Computed values

DFT-r2SCAN gives ordered GaP0.5As0.5 in Pmn2_1 (with the lattice vectors of In2PAs) (remark: doubtful) a polycrystalline Poisson's ratio ν (Hill average) of -0.026. PET-OMAD-S (machine-learned potential) gives W3Al in Pm-3n a volume of 15.2 A^3/atom.